Relaxed structures from a DFT study of a Ga vacancy near the interface of Al2SiO5 on GaN(0001)

They can include metastable forms and reference structures, such as a clean host or a free molecule. Learned potentials proposed many of the starting structures, and made any amorphous part.

A periodic cell (Al30Ga74H4N75O76Si15, charge +2, net moment 1 μB), relaxed in r2SCAN:
274
Lattice="11.4785 0 0 -0.4415 11.47 0 0.5053 -0.5656 23.5528" pbc="T T T"
N 4.954 6.296 0.001
N 3.574 0.945 0.052
N 0.457 1.679 0.077
N 2.687 3.982 0.109
N 8.056 5.567 0.108
N 10.266 7.859 0.085
N 7.219 8.613 0.072
N 0.979 10.152 0.053
N 9.364 10.882 0.097
Ga 8.443 0.739 0.5
Ga 5.374 1.51 0.506
Ga 3.618 7.553 0.529
Ga 7.56 3.744 0.562
Ga 4.496 4.533 0.595
Ga 1.408 5.315 0.643
Ga 9.859 6.018 0.625
Ga 6.674 6.838 0.644
Ga 5.833 9.848 0.574
Ga 2.801 10.574 0.591
Ga 2.228 2.214 0.704
Ga 10.673 3.019 0.653
Ga 0.571 8.348 0.662
Ga 8.917 9.093 0.739
Ga -0.348 11.395 0.724
N 8.452 0.701 2.495
N 5.382 1.47 2.506
N 3.588 7.588 2.546
N 2.279 2.222 2.64
N 10.675 2.995 2.61
N 7.582 3.756 2.55
N 4.497 4.527 2.591
N 1.415 5.312 2.615
N 9.799 6.051 2.599
N 6.691 6.819 2.623
N 0.536 8.352 2.605
N 5.827 9.891 2.562
N 2.736 10.643 2.566
N -0.369 11.399 2.649
N 8.915 9.11 2.666
Ga 6.698 0.204 3.174
Ga 3.627 0.948 3.197
Ga 8.899 2.477 3.176
Ga 5.816 3.252 3.179
Ga 2.744 4.021 3.216
Ga 11.125 4.781 3.218
Ga 8.02 5.54 3.201
Ga 4.903 6.326 3.176
Ga 1.861 7.089 3.234
Ga 10.25 7.831 3.233
Ga 7.129 8.598 3.227
Ga 4.05 9.361 3.174
Ga 0.981 10.138 3.231
Ga 9.33 10.91 3.229
Ga 0.515 1.719 3.256
N 8.918 2.467 5.144
N 6.699 0.198 5.151
N 3.616 0.965 5.166
N 0.539 1.719 5.215
N 5.811 3.276 5.177
N 2.766 4.031 5.217
N 11.129 4.778 5.177
N 8.001 5.544 5.2
N 4.863 6.368 5.189
N 1.83 7.099 5.198
N 10.232 7.842 5.188
N 7.112 8.569 5.222
N 4.03 9.385 5.16
N 0.96 10.15 5.184
N 9.34 10.889 5.187
Ga 11.548 -0.067 5.827
Ga 8.469 0.693 5.796
Ga 5.372 1.477 5.777
Ga 2.311 2.242 5.824
Ga 10.681 2.991 5.789
Ga 7.6 3.729 5.774
Ga 4.526 4.592 5.789
Ga 1.417 5.3 5.787
Ga 9.797 6.053 5.773
Ga 6.624 6.778 5.786
Ga 0.507 8.382 5.813
Ga 8.89 9.099 5.803
Ga 5.794 9.881 5.778
Ga 2.715 10.665 5.808
Ga 3.559 7.646 5.861
N 8.479 0.66 7.75
N 5.371 1.484 7.733
N 10.718 2.997 7.743
N 7.638 3.684 7.73
N 1.484 5.346 7.738
N 9.811 6.042 7.722
N 5.747 9.823 7.736
N 11.536 -0.071 7.8
N 2.358 2.289 7.806
N 0.525 8.395 7.769
N 8.846 9.037 7.767
N 2.708 10.655 7.778
N 4.708 4.767 7.904
N 6.441 6.564 7.896
Ga 6.692 0.176 8.337
Ga 8.092 5.439 8.339
Ga 1.951 7.168 8.289
Ga 3.959 9.264 8.336
Ga 3.64 0.94 8.43
Ga 0.543 1.723 8.397
Ga 8.977 2.431 8.387
Ga 5.906 3.207 8.409
Ga 2.78 4.103 8.439
Ga 11.177 4.782 8.355
Ga 10.253 7.821 8.372
Ga 7.054 8.561 8.391
Ga 9.322 10.84 8.434
N 5.264 5.957 8.53
Ga 0.957 10.168 8.466
N 5.099 6.122 9.934
N 6.718 0.198 10.249
N 8.129 5.499 10.239
N 1.917 7.05 10.228
N 8.979 2.456 10.342
N 5.86 3.22 10.33
N 11.199 4.745 10.297
N 10.32 7.801 10.305
N 7.135 8.547 10.297
N 4.071 9.266 10.306
N 3.653 0.897 10.397
N 0.524 1.685 10.354
N 2.774 4.013 10.373
N 9.314 10.826 10.414
N 0.981 10.168 10.477
Ga 6.793 6.75 10.819
Ga 2.299 2.196 10.895
Ga 7.645 3.752 10.886
Ga 1.451 5.304 10.947
Ga 9.874 6.027 10.869
Ga 0.596 8.32 10.914
Ga 5.837 9.865 10.882
Ga 8.445 0.682 10.974
Ga 5.423 1.416 10.966
Ga 10.724 2.995 10.988
Ga 4.536 4.436 11.029
Ga 3.594 7.551 11.003
Ga 8.915 8.999 11.016
Ga 11.49 -0.067 11.057
Ga 2.807 10.573 11.115
H 8.932 8.54 12.467
O 6.75 6.34 12.585
O 6.025 10.381 12.569
O 2.241 2.101 12.744
O 7.579 3.802 12.717
O 9.79 5.65 12.693
O 3.628 6.906 12.694
O 1.057 8.144 12.704
O 8.359 1.067 12.829
O 5.476 1.782 12.806
O 1.186 5.44 12.828
O 11.099 0.365 12.899
O 11.112 3.148 12.879
O 4.212 4.129 12.884
O 3.321 10.308 12.859
Al 7.126 2.23 13.433
Al 0.626 1.771 13.525
Al 11.142 4.821 13.498
Al 8.18 5.402 13.503
Al 3.876 2.194 13.601
Al 2.208 6.619 13.723
Al 9.515 0.165 13.887
O 8.15 10.066 13.973
Si 0.582 8.767 14.137
Si 6.458 10.069 14.059
Al 6.319 7.029 14.202
Si 4.317 4.72 14.429
O 10.508 8.782 14.374
O 1.331 10.165 14.405
Si 2.884 10.725 14.354
O 8.09 7.023 14.512
O 5.896 8.635 14.521
O 3.466 0.823 14.575
O 5.603 5.561 14.805
Al 8.849 8.598 14.807
O 8.787 4.476 14.868
O 2.999 5.51 15.045
O 1.21 7.501 15.023
O 6.494 -0.299 15.133
O 7.149 2.396 15.095
O 4.096 3.215 15.114
O 0.81 1.741 15.192
O 11.216 5.244 15.261
O 9.743 0.743 15.459
O 3.568 10.24 15.819
Si 9.781 4.753 16.037
Al 0.13 6.755 16.402
O 8.623 9.205 16.374
Al 5.644 -0.379 16.636
Al 1.096 0.852 16.584
Si 6.71 2.441 16.592
O 5.337 1.524 16.829
Al 3.667 2.417 16.776
O 10.129 3.374 16.866
O 9.701 6.123 16.938
O 0.792 10.602 16.855
Al 9.518 1.342 17.015
O 1.796 3.528 16.99
Al 2.807 5.064 16.966
O 6.648 3.898 17.228
O 2.732 0.989 17.282
O 11.182 8.179 17.315
O 1.485 6.197 17.399
Al 2.682 10.637 17.37
O 7.804 1.605 17.541
Al 0.254 3.258 17.727
O 4.052 3.915 17.725
O 3.906 6.621 17.681
O 6.72 6.787 17.726
O 6.557 10.134 17.737
Si 8.17 9.693 17.796
O 11.331 1.398 17.892
Si 0.411 9.434 17.936
O 9.403 -0.293 18.196
Al 8.443 6.738 18.219
O 2.041 9.062 18.171
O 4.237 10.808 18.189
Al 2.428 7.339 18.442
Si 5.333 6.913 18.518
Al 5.597 4.107 18.597
O 8.474 8.45 18.798
O 11.323 4.112 19.186
Al 5.465 10.073 19.206
O 11.264 10.182 19.189
Al 10.767 0.135 19.258
O 8.83 5.319 19.269
O 4.977 8.318 19.271
Al 7.539 1.733 19.397
O 9.159 2.553 19.483
O 6.197 2.826 19.646
O 5.389 5.605 19.556
Si 9.761 4.102 19.677
O 7.114 0.073 19.958
O 2.064 6.965 20.04
O 10.676 0.898 20.909
O 5.341 10.039 21.079
O 1.735 -0.359 21.311
O 1.407 2.58 21.33
O 10.115 3.833 21.311
O 2.32 4.737 21.325
O 9.373 7.293 21.323
O 7.645 1.969 21.364
O 4.602 2.615 21.434
O 6.339 7.508 21.365
O 2.91 9.043 21.376
O 8.033 9.853 21.367
Al 9.425 2.152 21.534
Si 6.23 2.941 21.521
O 6.683 4.486 21.519
Al 5.655 5.884 21.505
O 0.296 6.048 21.493
Si 2.397 6.369 21.495
O 4.036 6.692 21.518
Al 4.597 8.451 21.53
O 0.209 8.665 21.47
Si 6.75 10.807 21.483
Al 0.456 4.245 21.58
Al 7.918 8.138 21.717
Al 0.82 1.002 21.768
Al 3.043 3.216 21.807
Si 1.503 9.604 21.823
Si 10.86 7.327 21.875
H 4.03 0.389 22.584
H 8.52 5.016 22.639
H 9.874 10.232 22.631
N 7.164 -0.333 23.269
N 9.454 1.947 23.444
N 6.304 2.707 23.446
N 2.301 6.538 23.389
N 11.681 4.188 23.537
N 4.616 8.758 23.509

A periodic cell (Al30Ga74H4N75O76Si15, charge +2, net moment 1 μB), relaxed in r2SCAN:
274
Lattice="11.4785 0 0 -0.4415 11.47 0 0.5053 -0.5656 23.5528" pbc="T T T"
N 3.583 0.904 0.045
N 4.967 6.264 0.001
N 0.461 1.648 0.074
N 2.69 3.947 0.105
N 8.071 5.542 0.102
N 10.282 7.833 0.092
N 7.234 8.587 0.071
N 0.993 10.118 0.063
N 9.377 10.853 0.096
Ga 8.458 0.714 0.495
Ga 5.383 1.478 0.492
Ga 3.636 7.518 0.541
Ga 7.569 3.721 0.554
Ga 4.503 4.496 0.58
Ga 1.418 5.285 0.646
Ga 9.871 5.993 0.63
Ga 6.688 6.811 0.64
Ga 5.848 9.818 0.574
Ga 2.818 10.534 0.6
Ga 2.237 2.173 0.692
Ga 10.683 2.992 0.653
Ga 0.588 8.314 0.676
Ga 8.932 9.064 0.742
Ga -0.334 11.363 0.724
N 8.472 0.676 2.49
N 5.394 1.423 2.486
N 7.593 3.734 2.541
N 2.288 2.167 2.627
N 10.688 2.968 2.609
N 4.503 4.47 2.566
N 1.429 5.281 2.617
N 9.815 6.025 2.604
N 6.71 6.791 2.619
N 3.626 7.535 2.569
N 0.569 8.307 2.623
N 5.848 9.858 2.56
N 2.763 10.587 2.578
N -0.348 11.356 2.649
N 8.94 9.079 2.671
Ga 6.718 0.173 3.164
Ga 3.643 0.899 3.191
Ga 0.521 1.68 3.248
Ga 8.908 2.456 3.173
Ga 5.828 3.203 3.151
Ga 2.747 3.968 3.19
Ga 11.139 4.753 3.222
Ga 8.035 5.517 3.203
Ga 4.938 6.245 3.171
Ga 10.278 7.801 3.246
Ga 7.152 8.571 3.225
Ga 4.085 9.312 3.192
Ga 1.004 10.097 3.242
Ga 9.347 10.884 3.228
Ga 1.898 7.046 3.258
N 6.726 0.17 5.136
N 8.916 2.466 5.141
N 5.828 3.195 5.129
N 3.629 0.894 5.159
N 0.524 1.676 5.203
N 2.737 3.949 5.174
N 11.141 4.759 5.182
N 8.016 5.538 5.206
N 4.933 6.195 5.184
N 1.918 7.049 5.244
N 10.283 7.819 5.205
N 7.146 8.556 5.215
N 4.087 9.301 5.196
N 0.991 10.102 5.199
N 9.358 10.874 5.184
Ga 11.57 -0.11 5.829
Ga 8.487 0.689 5.788
Ga 5.385 1.42 5.77
Ga 2.298 2.161 5.802
Ga 10.682 2.97 5.783
Ga 7.584 3.725 5.76
Ga 4.494 4.415 5.806
Ga 1.437 5.25 5.789
Ga 9.81 6.034 5.786
Ga 6.642 6.782 5.788
Ga 3.709 7.51 5.818
Ga 0.577 8.326 5.836
Ga 8.932 9.084 5.798
Ga 5.841 9.872 5.794
Ga 2.757 10.587 5.816
N 8.508 0.715 7.741
N 5.357 1.476 7.721
N 10.678 2.992 7.737
N 7.507 3.764 7.717
N 1.499 5.251 7.741
N 9.779 6.049 7.735
N 11.576 -0.111 7.802
N 2.297 2.174 7.776
N 0.646 8.319 7.796
N 8.937 9.082 7.761
N 5.847 9.937 7.751
N 2.761 10.575 7.79
N 6.384 6.873 7.892
N 3.96 7.454 7.906
Ga 6.729 0.272 8.345
Ga 5.662 3.325 8.274
Ga 2.853 3.967 8.323
Ga 7.989 5.522 8.329
Ga 3.633 0.904 8.408
Ga 0.505 1.7 8.392
Ga 8.906 2.507 8.371
Ga 11.158 4.761 8.354
Ga 1.956 7 8.417
Ga 10.304 7.821 8.371
Ga 7.157 8.698 8.405
Ga 9.355 10.888 8.431
N 5.065 6.727 8.524
Ga 4.137 9.406 8.464
Ga 1 10.127 8.489
N 5.016 6.507 9.917
N 5.788 3.352 10.243
N 8.084 5.588 10.221
N 6.722 0.298 10.258
N 0.501 1.726 10.35
N 8.938 2.54 10.325
N 2.763 4.049 10.307
N 11.18 4.782 10.293
N 1.911 7.076 10.313
N 10.328 7.842 10.302
N 7.169 8.667 10.324
N 3.639 0.941 10.38
N 4.098 9.371 10.39
N 9.319 10.899 10.407
N 0.99 10.194 10.499
Ga 7.584 3.833 10.834
Ga 9.85 6.068 10.848
Ga 6.776 6.863 10.806
Ga 5.402 1.518 10.916
Ga 2.284 2.232 10.869
Ga 5.862 9.971 10.939
Ga 8.451 0.761 10.972
Ga 10.695 3.037 10.981
Ga 4.477 4.493 11.031
Ga 1.436 5.319 10.955
Ga 3.626 7.612 11.033
Ga 0.595 8.348 10.956
Ga 8.953 9.07 11.024
Ga 11.497 -0.03 11.059
Ga 2.811 10.634 11.154
H 9.05 8.649 12.482
O 6.705 6.386 12.553
O 6.009 10.524 12.614
O 2.232 2.132 12.725
O 7.537 3.857 12.674
O 9.766 5.687 12.672
O 3.618 6.971 12.737
O 1.031 8.177 12.749
O 8.373 1.133 12.829
O 5.458 1.863 12.762
O 1.174 5.466 12.837
O 11.096 0.395 12.898
O 11.095 3.182 12.873
O 4.163 4.189 12.874
O 3.304 10.343 12.894
Al 7.115 2.285 13.408
Al 0.616 1.808 13.516
Al 11.117 4.858 13.488
Al 8.15 5.444 13.478
Al 3.863 2.232 13.59
Al 2.183 6.668 13.733
Al 9.509 0.2 13.881
O 8.137 10.103 13.974
Si 6.447 10.126 14.082
Al 6.28 7.072 14.17
Si 0.564 8.809 14.181
Si 4.291 4.765 14.425
O 10.493 8.821 14.43
O 1.312 10.212 14.434
Si 2.868 10.768 14.382
O 8.057 7.062 14.477
O 5.87 8.681 14.483
O 3.466 0.869 14.582
O 8.768 4.505 14.835
O 5.587 5.598 14.787
Al 8.823 8.626 14.808
O 7.108 2.422 15.075
O 4.083 3.254 15.1
O 2.979 5.547 15.056
O 1.195 7.538 15.059
O 6.501 -0.276 15.192
O 0.805 1.749 15.183
O 11.191 5.273 15.253
O 9.742 0.755 15.46
O 3.549 10.278 15.844
Si 9.753 4.77 16.017
Al 0.11 6.768 16.416
O 8.568 9.206 16.379
Al 1.062 0.837 16.568
Si 6.678 2.449 16.577
Al 5.618 -0.356 16.671
O 5.301 1.543 16.829
Al 3.62 2.435 16.759
O 10.108 3.385 16.834
O 9.667 6.133 16.928
O 0.766 10.594 16.876
Al 9.493 1.353 17.013
O 1.791 3.537 16.959
Al 2.795 5.08 16.965
O 6.631 3.903 17.222
O 2.695 0.996 17.278
O 1.466 6.202 17.41
O 11.155 8.174 17.356
Al 2.655 10.652 17.398
O 7.773 1.602 17.522
Al 0.241 3.261 17.684
O 4.031 3.921 17.725
O 3.891 6.627 17.689
O 6.703 6.79 17.739
Si 8.14 9.692 17.809
O 6.526 10.13 17.764
O 11.306 1.402 17.871
Si 0.388 9.433 17.965
O 9.378 -0.29 18.197
Al 8.427 6.735 18.225
O 2.021 9.066 18.197
O 4.21 10.822 18.222
Si 5.316 6.907 18.532
Al 2.412 7.34 18.456
Al 5.579 4.096 18.594
O 8.46 8.448 18.806
O 11.316 4.107 19.149
Al 10.745 0.147 19.248
Al 5.439 10.066 19.227
O 11.242 10.193 19.211
O 8.828 5.31 19.267
O 4.956 8.307 19.296
Al 7.537 1.723 19.388
O 9.162 2.54 19.447
O 6.195 2.816 19.639
O 5.377 5.591 19.559
Si 9.763 4.088 19.656
O 7.107 0.067 19.971
O 2.07 6.949 20.054
O 10.676 0.891 20.905
O 5.346 10.022 21.095
O 1.745 -0.384 21.322
O 7.662 1.97 21.349
O 1.41 2.556 21.328
O 10.127 3.811 21.29
O 2.327 4.712 21.327
O 9.387 7.273 21.327
O 4.61 2.597 21.431
O 6.35 7.486 21.364
O 2.923 9.025 21.385
O 8.042 9.832 21.361
Al 9.435 2.139 21.535
Si 6.238 2.925 21.512
O 6.692 4.469 21.515
Al 5.662 5.864 21.505
O 0.305 6.022 21.501
Si 2.407 6.343 21.503
O 4.044 6.668 21.527
Al 4.607 8.425 21.53
O 0.222 8.641 21.474
Si 6.76 10.786 21.484
Al 0.463 4.221 21.587
Al 7.93 8.117 21.714
Al 0.822 0.976 21.764
Al 3.047 3.189 21.803
Si 1.515 9.578 21.832
Si 10.873 7.304 21.881
H 4.034 0.332 22.577
H 8.539 4.996 22.634
H 9.887 10.201 22.63
N 7.18 -0.359 23.267
N 9.464 1.925 23.44
N 6.315 2.677 23.434
N 2.316 6.507 23.399
N 11.689 4.161 23.539
N 4.631 8.722 23.515

A periodic cell (Al30Ga74H4N75O76Si15, charge +4, net moment 1 μB), relaxed in r2SCAN:
274
Lattice="11.4785 0 0 -0.4415 11.47 0 0.5053 -0.5656 23.5528" pbc="T T T"
N 4.992 6.28 0.007
N 3.61 0.921 0.055
N 0.493 1.667 0.102
N 2.72 3.96 0.104
N 8.103 5.542 0.083
N 10.301 7.84 0.071
N 7.259 8.612 0.061
N 1.006 10.129 0.073
N 9.401 10.873 0.101
Ga 8.475 0.705 0.536
Ga 5.406 1.493 0.5
Ga 3.644 7.529 0.531
Ga 7.594 3.738 0.584
Ga 4.536 4.502 0.563
Ga 1.43 5.294 0.62
Ga 9.898 6.008 0.614
Ga 6.729 6.828 0.614
Ga 5.866 9.829 0.578
Ga 2.828 10.552 0.608
Ga 2.27 2.189 0.705
Ga 10.728 3.003 0.7
Ga 0.596 8.328 0.669
Ga 8.964 9.077 0.731
Ga -0.311 11.377 0.742
N 8.489 0.681 2.521
N 5.417 1.445 2.504
N 2.316 2.185 2.645
N 10.712 2.978 2.643
N 7.617 3.739 2.554
N 4.532 4.485 2.565
N 1.438 5.287 2.593
N 9.851 6.038 2.584
N 6.762 6.815 2.585
N 3.629 7.56 2.556
N 0.578 8.329 2.616
N 5.866 9.882 2.557
N 2.777 10.614 2.59
N 8.976 9.1 2.658
N -0.325 11.375 2.67
Ga 4.984 6.29 3.089
Ga 6.733 0.187 3.189
Ga 3.668 0.919 3.212
Ga 8.93 2.46 3.195
Ga 5.856 3.22 3.163
Ga 2.759 3.992 3.17
Ga 11.156 4.768 3.231
Ga 8.077 5.527 3.181
Ga 1.89 7.053 3.216
Ga 10.293 7.814 3.245
Ga 7.187 8.601 3.2
Ga 4.102 9.339 3.169
Ga 9.372 10.894 3.247
Ga 0.551 1.694 3.27
Ga 1.022 10.11 3.253
N 4.998 6.296 5.084
N 6.73 0.191 5.171
N 3.656 0.917 5.197
N 0.561 1.695 5.23
N 8.934 2.462 5.17
N 5.844 3.241 5.176
N 2.754 3.992 5.179
N 11.155 4.76 5.191
N 8.076 5.525 5.151
N 1.889 7.047 5.204
N 10.297 7.827 5.214
N 7.188 8.609 5.167
N 4.099 9.328 5.194
N 1.012 10.11 5.221
N 9.383 10.895 5.208
Ga 4.52 4.545 5.613
Ga 3.675 7.525 5.644
Ga 6.75 6.813 5.729
Ga 11.595 -0.093 5.841
Ga 8.497 0.687 5.818
Ga 5.408 1.456 5.806
Ga 2.333 2.198 5.809
Ga 10.703 2.974 5.797
Ga 7.626 3.751 5.772
Ga 1.43 5.264 5.8
Ga 9.834 6.04 5.797
Ga 0.581 8.335 5.843
Ga 8.955 9.102 5.811
Ga 5.866 9.871 5.794
Ga 2.776 10.601 5.837
N 7.608 3.76 7.75
N 6.789 6.842 7.663
N 11.602 -0.101 7.82
N 8.496 0.687 7.793
N 5.386 1.536 7.78
N 2.352 2.221 7.801
N 10.706 2.975 7.764
N 4.489 4.916 7.776
N 1.409 5.267 7.772
N 9.834 6.044 7.761
N 3.857 7.18 7.796
N 0.647 8.317 7.828
N 8.968 9.096 7.785
N 5.854 9.884 7.768
N 2.804 10.537 7.827
N 4.692 6.196 8.09
Ga 8.043 5.559 8.326
Ga 6.723 0.217 8.403
Ga 3.658 0.901 8.421
Ga 0.533 1.696 8.41
Ga 8.949 2.473 8.384
Ga 5.852 3.334 8.381
Ga 2.676 4.019 8.427
Ga 11.121 4.752 8.394
Ga 10.3 7.82 8.396
Ga 7.175 8.589 8.379
Ga 1.879 6.982 8.469
Ga 4.173 9.285 8.467
Ga 1.007 10.121 8.496
Ga 9.374 10.875 8.451
N 5.785 3.297 10.314
N 8.049 5.553 10.277
N 10.321 7.812 10.348
N 7.141 8.576 10.322
N 6.7 0.212 10.374
N 3.62 0.9 10.394
N 0.503 1.707 10.374
N 8.959 2.504 10.357
N 2.764 4.021 10.365
N 11.186 4.78 10.357
N 1.999 7.058 10.414
N 4.107 9.269 10.392
N 9.313 10.871 10.44
N 0.949 10.158 10.505
Ga 7.595 3.772 10.816
O 4.967 6.272 10.835
Ga 5.364 1.474 10.939
Ga 2.279 2.204 10.903
Ga 9.828 6.046 10.894
Ga 6.78 6.816 10.945
Ga 8.461 0.734 10.991
Ga 10.713 3.022 11.017
Ga 1.456 5.298 11.024
Ga 0.596 8.317 10.993
Ga 8.926 9.038 11.036
Ga 5.86 9.877 10.985
Ga 11.481 -0.039 11.102
Ga 4.487 4.471 11.123
Ga 2.774 10.573 11.08
Ga 3.673 7.612 11.279
H 8.922 8.694 12.524
O 7.442 3.794 12.677
O 9.715 5.629 12.739
O 8.246 1.123 12.847
O 5.361 1.758 12.816
O 2.189 2.126 12.755
O 6.96 6.569 12.809
O 0.932 8.017 12.794
O 5.826 9.793 12.802
O 3.098 10.139 12.806
O 11.009 0.511 12.928
O 11.095 3.234 12.915
O 4.098 4.18 12.919
O 1.298 5.471 12.922
O 3.86 7.255 13.202
Al 6.986 2.239 13.42
Al 8.06 5.279 13.407
Al 11.185 4.916 13.497
Al 0.596 1.851 13.571
Al 3.764 2.054 13.666
Al 2.219 6.701 13.938
Al 5.672 7.108 13.946
Al 9.476 0.41 13.966
O 8.173 10.3 14.033
Si 0.354 8.679 14.178
Si 6.533 9.984 14.207
O 0.946 10.174 14.218
Si 2.591 10.553 14.278
O 10.279 8.427 14.448
O 3.287 0.643 14.519
Si 4.22 4.654 14.475
O 6.779 8.386 14.726
O 5.497 5.572 14.764
O 8.45 4.996 15.044
Al 8.696 8.865 14.963
O 7.101 2.485 15.074
O 4.015 3.138 15.112
O 2.956 5.489 15.144
O 1.123 7.553 15.142
O 11.108 5.302 15.241
O 0.753 1.821 15.25
O 5.934 10.963 15.293
O 9.621 0.905 15.573
O 3.185 9.84 15.599
Si 9.675 4.901 16.031
O 8.798 9.402 16.536
Al 1.085 0.79 16.556
Si 6.643 2.534 16.573
Al 0.079 6.812 16.552
O 10.046 3.447 16.697
O 5.276 1.645 16.812
Al 3.567 2.455 16.845
O 0.701 10.547 16.751
Al 6.162 -0.055 16.962
O 1.894 3.521 16.976
O 9.727 6.226 17.007
Al 2.842 5.107 17.05
O 2.745 0.91 17.211
Al 9.464 1.49 17.177
Al 2.826 10.574 17.172
O 6.756 3.933 17.291
O 1.495 6.21 17.436
O 7.564 1.383 17.456
Al 0.252 3.268 17.489
O 11.242 8.187 17.562
O 4.11 3.947 17.738
O 3.919 6.636 17.687
O 11.364 1.452 17.837
O 6.763 6.842 17.802
O 6.709 10.134 17.94
Si 0.485 9.517 17.985
Si 8.317 9.745 18.003
O 4.386 10.808 18.024
O 2.125 9.151 18.177
Al 8.474 6.74 18.34
O 9.423 -0.197 18.379
Si 5.341 6.919 18.542
Al 2.436 7.4 18.454
Al 5.641 4.123 18.633
O 11.315 4.122 18.943
O 8.589 8.438 18.906
O 9.181 2.497 19.019
Al 5.429 10.022 19.236
O 11.392 10.344 19.214
Al 10.868 0.271 19.276
O 8.824 5.242 19.258
O 4.928 8.309 19.284
Al 7.579 1.727 19.425
Si 9.801 4.012 19.504
O 5.4 5.612 19.572
O 6.246 2.83 19.65
O 2.093 6.974 20.046
O 7.049 0.149 20.056
O 10.728 0.95 20.945
O 10.194 3.694 21.123
O 5.344 10.013 21.089
O 7.826 2.112 21.275
O 1.466 2.568 21.322
O 2.345 4.733 21.318
O 9.389 7.271 21.32
O 8.038 9.852 21.337
O 1.791 -0.367 21.361
O 4.668 2.671 21.429
O 6.36 7.514 21.36
O 2.931 9.017 21.403
Si 6.306 2.976 21.506
O 6.741 4.52 21.514
Al 5.685 5.889 21.519
O 0.288 6.009 21.464
Si 2.432 6.364 21.492
O 4.066 6.678 21.534
O 0.232 8.65 21.464
Si 6.75 10.787 21.501
Al 0.493 4.22 21.572
Al 4.612 8.434 21.565
Al 9.531 2.124 21.694
Al 7.947 8.138 21.707
Al 0.888 1 21.796
Al 3.092 3.219 21.797
Si 1.526 9.584 21.842
Si 10.883 7.305 21.857
H 4.054 0.349 22.586
H 8.553 4.986 22.614
H 9.916 10.235 22.634
N 7.198 -0.342 23.271
N 6.368 2.68 23.409
N 2.323 6.518 23.387
N 9.496 1.927 23.531
N 11.696 4.155 23.512
N 4.646 8.739 23.527
